Calculated properties

Task: estimate the PBEsol ΔSCF on r²SCAN+rVV10 geometries result for a Si atom (in Br3Si; bonded to 3 Br, and to Ti of the surface) of reacted SiBr4 (split into Br3Si (on Ti) and Br (on Ti)) on clean TiN(100) surface (surface coverage 0.86 nm⁻²) (remark: not checked against measurements; other products may be lower).
Answer: work-function-corrected Si 2p3/2 binding energy shift vs. Si with 4 bonded Br neighbours in SiBr4 vapour (Φ of the adsorbate-free surface added) -4.97 eV

Task: estimate the PBE0-D3(BJ)/SMD//B3LYP-D4 result for Si–N bond cleavage in the silicon nitride cluster model Si(NH2)(OH)2-NH2 by HF with H3PO4 in aqueous solution (1 M pre-complexed etchant, +3 explicit H2O, associative route) (remark: this method missed its lab check; the change with temperature is unreliable; ωB97M-V's Si-N barriers are far below those from measured etch rates).
Answer: lg(k/s⁻¹) per bond from Eyring theory at 80 °C and c(preassociated etchant) = 1 mol/L 4.2 and lg(k/s⁻¹) per bond from Eyring theory at 160 °C and c(preassociated etchant) = 1 mol/L 6.0

Task: estimate the r²SCAN+rVV10//rev-vdW-DF2 result for the reaction SiH2I2* → SiHI2* + H* on Si-terminated tetragonal MoSi2(112) precovered with 5.6 I per nm² (1.24 nm² cell) (remark: the same calculation in rev-vdW-DF2 missed its lab check on clean surfaces' barriers; the surface itself rearranges; the layer rearranges into a higher form than its reference, and a lower one may exist; the barrier may be far too high, as the path may not begin at the reactant's lowest pose; the search may have missed a lower arrangement of the layer).
Answer: activation energy of the reverse reaction from the separately adsorbed products 1.38 eV

Q: What does PBE0-D3(BJ)//ωB97X-D3(BJ) give for the gas-phase ligand exchange Ti(N(CH3)2)2Cl2 + Al(CH3)3 → Ti(N(CH3)2)(CH3)Cl2 + Al(N(CH3)2)(CH3)2 (remark: not checked against measurements)?
A: The 298 K reaction enthalpy is 29.9 kJ/mol.

Task: estimate the r2SCAN result for a Ga atom (bonded to 5 O; 3.89 Å from the defect) at an O vacancy holding two H (charge 0; as two H on metals; the missing O was bonded to 1 In, 1 Ga and 2 Zn; nearest metals Zn at 1.9 Å, Zn at 2.0 Å, In at 2.2 Å, Ga at 2.3 Å and Ga at 3.6 Å) in a-InGaZnO (In:Ga:Zn = 1:4:1) (remark: such values missed their lab check; a learned potential made the glass; includes a lasting rearrangement of the glass).
Answer: nuclear quadrupole coupling constant C_Q of ⁷¹Ga -15.6 MHz and η (EFG) 0.43

Q: What does binary-encounter-Bethe (BEB) theory on G0W0 levels//ωB97X-D3(BJ) give for gaseous MgMeCl (name: chloro(methyl)magnesium) (remark: this method missed its lab check)?
A: The peak electron-impact TICS is 9.85 Å².

Task: estimate the DD-PBE0 on HSE06 geometries result for Li on Ga's site next to a vacancy of N in wurtzite GaN (P63mc) (charge 0, spin 1/2, about Cs symmetry, nucleus: Ga with 4 N at 1.93 to 1.99 Å, 5.27 Å from the atom with the most spin, mean of 2 alike) (remark: this charge is never the stable one; rough, as it's sensitive to the k-mesh; the isotropic part lacks core polarization).
Answer: ⁶⁹Ga isotropic hyperfine coupling 26.7 MHz and b(⁶⁹Ga) (axial hf term, A∥ = a + 2b) 1.87 MHz

Q: What does PBEsol give for the band of the Mo-Cl stretch of Cl bonded to Mo (mixed with the skeletal bend at Mo bonded to Cl, two O and S; one mode per cell) at the reacting site after the step S-H* + MoO2Cl2 → S-MoO2Cl* + HCl on zinc-blende ZnS(110) with 1 ML of H2S (one per surface Zn), one-third dissociated into SH and H (slab model with a cell area of 1.2 nm²) (remark: not checked against measurements; the product may have lower forms)?
A: The infrared intensity per cell for polarization perpendicular to the surface is 1.7 km/mol.